In-Ga-Zn oxide (amorphous, 2:3:1 metal atomic ratio), O atom (bonded to 3 Ga; 2.86 Å from the defect) at interstitial H (charge -1; as a hydroxyl; nearest metals Zn at 2.5 Å, Ga at 2.6 Å, In at 2.8 Å, In at 2.9 Å and In at 3.0 Å) / HSE06 on r²SCAN geometries (remark: such values missed their lab check; a learned potential made the glass; metals trap two of the electrons, and in HSE06 such forms are almost never as stable as charge +1; includes a lasting rearrangement of the glass) / ¹⁷O C_Q 5.55 MHz
P in place of one Si atom in the top plane of the Si/Ti-terminated C54-TiSi2(131) surface, lattice constants ordered a < b < c / RPBE on rescaled rev-vdW-DF2 geometries (remark: the same calculation in rev-vdW-DF2 missed its lab check on pure metals) / formation energy of substitutional P at the Si site relative to PH₃(g) − 3/2 H₂(g) and Si(s) -0.73 eV / segregation energy relative to the equivalent site 4.6 Å below the surface (negative if this site is favored) -0.48 eV